| Crystal | System | Theory | Remark | Lattice thermal conductivity at 300 K (with only the defect's force-constant change) [W/(m K)] |
|---|---|---|---|---|
| zinc-blende SiC | point defect Nb_{C}, charge state +1, off-center Nb, free-carrier scattering neglected, defect concentration 1×10²⁰ cm⁻³ | r2SCAN + T-matrix and Boltzmann transport | this method missed its lab check on dopants that give free carriers; the defect's scattering is probably a little low; may not be converged in the phonon mesh | 224 |